Si₃CGe₂ [P3m1, No. 156] (ε_biax = +1.5% in the (0001) plane) was studied in PET-OMat-S (machine-learned potential), where its cell volume per atom equals 18.2 Å³ per atom.
Within PW91, an atomically thin sheet of ordered W₀.₅Mo₀.₅O₃ (remark: doubtful) is found to have an E_vac − E_VBM of 8.82 eV.
Within GFN1-xTB (tight binding), CSi₂ [Imma, No. 74] (remark: doubtful: it relaxed to a cell whose proportions differ from the given one's by over 8%) is found to have a cell volume per atom of 13.5 Å³ per atom.
MoRu₉ [P-6m2, No. 187] (ε_biax = -1% in the (0001) plane) was studied in PBEsol, where its theoretical electronic band gap equals 0.00 eV.
Within LDA, V2H [C222] (-2.4% biaxial strain in the (100) plane) is found to have a near-Fermi-level density of states (DOS, window half-width ≈ 0.2 eV) of 0.658 states/eV per atom and an average Fermi velocity of 3.285 10⁵ m/s.
Within MACE-MPA-0 (machine-learned potential), PtCo₃Si₄ [R3, No. 146] is found to have a bulk modulus of 229 GPa.
Within PBE, ordered Zr₀.₅Ti₀.₅C [Pmmn, No. 59] is found to have a near-Fermi-level density of states (DOS, window half-width ≈ 0.2 eV) of 0.158 states/eV per atom.
Experiment gives unstrained ZnS (phase not stated) a band gap of 3.8 eV (direct). ZnS [P3m1, No. 156] (-3.6% axial strain in the [0001] direction) was studied in HSE06@PBE, where its theoretical electronic band gap equals 3.32 eV.
ScBN₂ [C2/m, No. 12] was studied in rev-vdW-DF2, where its heat of formation equals -1.26 eV/atom.
BaPbSn₂O₆ [P4/mmm, No. 123] was studied in PBE, where its cell volume per atom equals 14.3 Å³ per atom.
Within optB88-vdW, NbMo [Pm-3m, No. 221] is found to have a bulk modulus of 219 GPa.
Within PBE, an atomically thin sheet of BiSbIBr₅ (isotropic in-plane strain of +0.75%) is found to have a strain-induced change in total energy of 0.283 meV atom⁻¹ and a mean in-plane stress (σ_xx + σ_yy)/2 (negative in compression) of 0.124 N/m.